We ran rev-vdW-DF2 on the reaction HfCp2Cl2* → HfCpCl2* + (Cp)* on Hf/N-terminated HfN(100) (remark: DFT didn't follow the whole path) and found that its Hf-C bond length in the transition state (breaking bond) is 2.54 Å, its magnitude of the imaginary frequency at the transition state in the rigid-slab approximation is 50 cm⁻¹, its net Bader charge of the adsorbate at the transition state is -0.72 e and its zero-point energy correction to the forward activation energy is 0.00 eV.